Calculated properties

We ran r²SCAN on Ag3BO3 (No. 167) and found that its mean Ag Bader volume is 18.5 Å^3, its mean B Bader volume is 1.6 Å^3 and its mean O Bader volume is 12.7 Å^3. We ran r²SCAN on Pt5Zn2Sn (No. 55) and found that its mean Pt Bader volume is 17.8 Å^3, its mean Zn Bader volume is 10.2 Å^3 and its mean Sn Bader volume is 14.0 Å^3. We ran r²SCAN on SrSiF6 (No. 166) and found that its mean Sr Bader volume is 16.1 Å^3, its mean Si Bader volume is 2.3 Å^3 and its mean F Bader volume is 12.5 Å^3. We ran r²SCAN on Ag4Cl3F (Pmmn) and found that its mean Ag Bader volume is 20.4 Å^3, its mean Cl Bader volume is 24.4 Å^3 and its mean F Bader volume is 13.9 Å^3.